Simulation summary

N12 gives antiperovskite Ca3SnO (Pm-3m) a calculated gap between the highest occupied and lowest unoccupied levels of 0.000 eV. HSE06+D3(BJ) gives a substitutional Cd impurity at the Bi site (site 3 of 4) in Bi4Sb2S2Te7 (P1) (on 1 of 8 sublattice sites) a calculated gap between the highest occupied and lowest unoccupied levels of 0.000 eV. DFT-PBEsol gives a neutral vacancy on the Sb sublattice (site 5 of 6) in InAl5Sb6 (Pm) (simulation box of 24 atoms) a calculated gap between the highest occupied and lowest unoccupied levels of 0.000 eV. rev-vdW-DF2 predicts that a substitutional As impurity at the Se site (site 3 of 5) in HfZr2SSe5 (P3m1) (on 1 of 20 sublattice sites) has a calculated gap between the highest occupied and lowest unoccupied levels of 0.000 eV. DFT-HSE06 gives Ge substituting for O in rutile SnO2 (P42/mnm) (25% Ge) a calculated gap between the highest occupied and lowest unoccupied levels of 0.000 eV. DFT-HSE06 gives a substitutional Si impurity at the Ag site in tetragonal AgInSe2 (on 1 of 10 sublattice sites) a calculated gap between the highest occupied and lowest unoccupied levels of 0.000 eV. DFT-r2SCAN gives a neutral vacancy on the As sublattice (site 2 of 7) in Ga5Al3As7Sb (Pm) (simulation box of 32 atoms) a calculated gap between the highest occupied and lowest unoccupied levels of 0.000 eV. MS1 gives a substitutional Si impurity at the B site (site 1 of 2) in InAl3B2As6 (P1) (on 1 of 4 sublattice sites) a calculated gap between the highest occupied and lowest unoccupied levels of 0.000 eV.